Calculated properties

Crystal; Symmetry; Method; Remark; E_f [eV atom⁻¹]
monoclinic SnMoS₄; Cm, #8; r²SCAN+rVV10; -; -0.48
rhombohedral V₂Se₃; R-3c, #167; HSE06; "not the ground state; doubtful"; -0.71